Simulation summary

Compound & Space group & System & Functional & Remark & Result \\
\hline
antiperovskite MgCNi$_3$ & - & Li replacing Mg, with 12.5% lithium & GGA-PBEsol & doubtful & density of states within about 0.4 eV of the Fermi energy 0.665 states/eV per atom \\
Ba$_3$CaF$_4$Cl$_4$ & No. 107 & neutral missing Cl atom (13-fold site), 24-atom supercell, referenced to the pure elements & GGA-PBE & - & formation enthalpy 4.4 eV \\